Calculated properties

1. YTaB4 (P6/mmm), on the lattice of YVB4: LDA (VWN)+SOC density of states within about 0.2 eV of the Fermi energy 0.141 states/eV per atom
2. hexagonal SrSi2 (strontium disilicide) (P63/mmc): r2SCAN meta-GGA phonon resistivity ρph perpendicular to c at T = 300 K 22.59 μΩ cm, phonon-limited electrical resistivity ρc at 300 K 26.51 μΩ cm, electron-phonon coupling strength λ 0.381, mean free path le of conduction electrons at 300 K 10.16 nm
3. Cu2MnTiS2Se2 (Fmm2): r2SCAN meta-GGA (remark: not the ground state; doubtful) me* 0.80 m₀
4. rhombohedral Ti5Si (R32): WC volume 15.8 Å³ per atom